At the r²SCAN level, hexagonal Sc2InO (P63/mmc) shows a formation energy of -1.82 eV/atom.
According to r²SCAN+rVV10, a film of magnesium diboride (10-10) (P6/mmm) on copper indium diselenide (101) (I-42d) has a shortest distance across of 2.08 Å and an interface dipole of -1.01 eV.